First-principles data

compound & space group & case & theory & result \\
\hline
ZrTiSi2 & Pmmm & - & DFT-PBEsol & volume 15.8 Å³ per atom \\
hexagonal LaCeCu2Si2 & P-6m2 & superlattice period 2 + 2 & DFT-PBEsol & volume 19.8 Å³ per atom \\
CuAu-ordered CuInS2 & - & - & PET-MAD-S 1.6 (machine-learned potential) & shear modulus (Hill average) 23.61 GPa; Young's modulus (Hill average) 63.74 GPa; elastic constant C11 117.5 GPa; elastic constant C12 37.69 GPa; elastic constant C13 60.65 GPa; elastic constant C33 86.14 GPa \\
LaLuV2O8 & P2/c & 2 + 2 superlattice & PET-MAD-S 1.6 (machine-learned potential) & bulk modulus 115 GPa \\
monoclinic HfFeIr2Co2AlGa & Pm & superlattice period 2 + 2 & DFT-HSE06 & volume 14.0 Å³ per atom \\
CdHgTe2 & P3m1 & 3 + 3 superlattice & Stillinger-Weber (force field) & shear modulus (Hill average) 17.02 GPa; Young's modulus (Hill average) 45.03 GPa; Poisson's ratio (Hill average) 0.323; longitudinal speed of sound in a polycrystal 3.057 km/s; transverse speed of sound in a polycrystal 1.562 km/s; elastic Debye temperature 161.1 K \\
tetragonal NbAl & P4/mmm & - & DFT-HSE06 & formation energy -0.37 eV per atom \\
tetragonal LaCoIn2Bi & P4/mmm & - & DFT (LDA) & formation energy -0.42 eV per atom \\
Mn2Cu5Ni5 & Pmc21 & 2 + 2 superlattice & DFT-PBEsol & density of states within about 0.4 eV of the Fermi level 0.951 states/eV per atom; spin polarisation near the Fermi level -17.36 %; largest spin moment on one atom 3.139 μB \\
hexagonal TaZn3 & P-6m2 & - & MACE-MPA-0 (machine-learned potential) & formation energy 0.08 eV per atom \\
monoclinic Zr2NbVC2N2 & P2/m & superlattice period 2 + 2 & r2SCAN-L & density of states within about 0.4 eV of the Fermi level 0.430 states/eV per atom \\
hexagonal La2NiCuAs2 & P-6m2 & - & TM & formation energy -1.04 eV per atom \\